- GaNi2Ca2C [#71]: DFT (PBEsol) mean density of states in a window of roughly ±0.2 eV centred on E_F 0.433 states/eV per atom, VRH shear modulus G 38.36 GPa, E_VRH 99.81 GPa, Poisson's ratio ν_H in the Hill approximation 0.301, speed of sound (longitudinal, polycrystalline) 5.517 km/s, transverse sound velocity v_t of the polycrystalline aggregate 2.944 km/s
- Ni3P, film, in (001) orientation,, film thickness ~10 Å: r2SCAN meta-GGA WF 4.1 eV
- Cu4Au2Pt3 (100) [#12], t_film = 8.0 Å: BEEF-vdW mean density of states in a window of roughly ±0.2 eV centred on E_F 0.538 states/eV per atom
- Au5La [#191], Au-site Zn (6-fold site), dopant: Zn, 10%: DFT (PBEsol) mean density of states in a window of roughly ±0.4 eV centred on E_F 0.580 states/eV per atom